amorphous InGaZnO4 of low density (5.24 g/cm³), Ga atom (bonded to 4 O; 3.79 Å from the defect) at an O vacancy (charge 0; the missing O was bonded to 1 In, 1 Ga and 1 Zn; nearest metals Ga at 1.4 Å, Zn at 1.8 Å, In at 2.2 Å, Zn at 3.0 Å and In at 3.5 Å); LAK on r²SCAN geometries (remark: such values missed their lab check; a learned potential made the glass); nuclear quadrupole coupling constant C_Q of ⁷¹Ga 12.8 MHz